Compound & Space group & Case & Functional & Result \\
\hline
WRu3O8 & C2/m & -4.5% biaxial strain in the (010) plane & PET-OMAD-S (machine-learned potential) & cell volume per atom 10 Å3/atom \\
LiGaAsCl & I212121 & +2% biaxial strain in the (010) plane & r²SCAN+D3(BJ) & calculated Eg 1.5 eV \\